Computed values

tetragonal Ag1 Ba1 Ga1 Zn2 in I4mm was studied in DFT-PBEsol, where its transverse sound velocity v_t of the polycrystalline aggregate equals 1.399 km s⁻¹ and its Debye temperature from elastic constants equals 168.6 K.
Within HSEsol, Ir2CuAl in Fm-3m is found to have a N(E) within ~0.2 eV of E_F of 0.513 states/eV per atom, an average electron speed at the Fermi level of 7.026 10⁵ m/s, an arithmetic mean of the Voigt and Reuss shear moduli of 126.6 GPa, a polycrystalline Young's modulus (Hill) of 328.0 GPa, an elastic tensor component C11 of 385.4 GPa and an elastic tensor component C12 of 208.2 GPa.
Cd2Hg2STe3 in Pmm2 was studied in PET-OMAD-S (machine-learned potential), where its lowest optical phonon frequency at Γ (imaginary shown as negative) equals 20.91 1/cm, its lattice thermal conductivity at room temperature, averaged over x, y and z equals 0.765 W/m-K and its mean phonon thermal conductivity κ_ph at room temperature, excluding phonon-isotope scattering equals 0.767 W/m-K.
Within DFT-HSE06, trigonal Ge1 Pb4 Sn1 in P3m1 is found to have a heat of formation of 0.2 eV atom⁻¹.
In4Cu4BiSb3 in P-43m was studied in MACE-MPA-0 (machine-learned potential), where its heat of formation equals 0.0 eV atom⁻¹.
tetragonal Mg3 Ru1 Zr2 in P4/mmm was studied in DFT-r2SCAN, where its atomic volume equals 21 A^3/atom.
Within DFT-HSE06, orthorhombic Ge2 Pd1 Pt1 in Pmn21 is found to have a bulk modulus B of 151 GPa.
Within r2SCAN+D3(BJ), tetragonal Ag1 Al1 Ga2 La1 in I-4m2 is found to have an atomic volume of 20 A^3/atom.
Within PET-MAD-S 1.6 (machine-learned potential), rhombohedral Ag1 Al1 S2 in R3m is found to have a heat of formation of -0.9 eV atom⁻¹.
Within DFT-r2SCAN, Pb2Sn2HgS5 in Cm (+1.5% biaxial strain in the (010) plane, other dimensions held) is found to have a strain energy of 3.601 meV per atom and an average in-plane stress (tensile positive) of 1.417 GPa.
Within DFT-HSE06, rhombohedral Cl1 F6 K1 in R-3 (+0.75% strain applied along the [11-20] axis) is found to have a theoretical band-gap energy of 4.4 eV.
Within MACE-MPA-0 (machine-learned potential), tetragonal In1 Mg1 Pt2 in I4/mmm (remark: without LO-TO splitting) is found to have a highest optical phonon frequency at Γ of 248 1/cm.
Y2ZrN3 in P-3m1 (at 4 GPa) was studied in DFT-r2SCAN, where its lowest optical phonon frequency at Γ (imaginary shown as negative) equals 136.5 1/cm.
Within r2SCAN+rVV10, orthorhombic Hf3 N4 V1 in Pmmm is found to have a N(E) within ~0.2 eV of E_F of 0.235 states/eV per atom, a spin polarization near E_F of -14.86 % and a highest spin magnetic moment among all atomic sites of 1.946 μ_B.
rhombohedral C6 Hf1 Si5 in R3 (+3% (0001) biaxial strain) was studied in GFN1-xTB (tight binding), where its strain energy equals 24.64 meV per atom and its average in-plane stress (tensile positive) equals 10.48 GPa.
tetragonal Al1 Au2 Ba1 Ga1 in I-4m2 was studied in PET-OMat-S (machine-learned potential), where its heat of formation equals -0.6 eV atom⁻¹.
tetragonal Ag1 Rh2 Ru1 in P4/mmm was studied in PBEsol+DMFT, where its maximum PM-phase persistent d-shell moment equals 0.182 μ_B, its largest instantaneous d-shell magnetic moment equals 1.625 μ_B and its QP mass enhancement equals 1.220.
trigonal Al2 Bi1 In1 P2 in P3m1 (keeping the InAl2P2Sb lattice) was studied in DFT-r2SCAN, where its average nearest-neighbor distance ⟨d_NN⟩ equals 2.472 angstrom and its average distance from the Bi site to its 4 nearest neighbors equals 2.748 angstrom.
hexagonal O1 Sr1 Te1 Zn1 in P63mc (+0.75% (10-10) biaxial strain) was studied in DFT-PBEsol, where its theoretical minimum direct energy gap equals 1.796 eV.
Within DFT-PBEsol, B5P3AsSb in R3m is found to have a bulk modulus B of 146 GPa.
Si6GeC5 in P31m was studied in mBEEF, where its E_mix (ref. SiC and SiGe, both P63mc) equals 225.4 meV per atom.
Within DFT-r2SCAN, rhombohedral Br6 Li3 Lu1 in R3 is found to have a lowest optical phonon frequency at Γ (imaginary shown as negative) of 58.12 1/cm, a mean clamped-ion dielectric constant of 3.324, an isotropically averaged refractive index n(λ → ∞) of 1.823 and a birefringence Δn (n_e − n_o) of 0.004.
SnSTe in I212121 (-2% uniaxial strain along [100]) was studied in PBEsol+D3 (remark: doubtful: it relaxed to a cell whose proportions differ from the given one's by over 8%), where its atomic volume equals 31 A^3/atom.
hexagonal Bi1 F6 Hg1 K1 in P-6 was studied in SevenNet-l3i5 (machine-learned potential), where its bulk modulus B equals 64 GPa.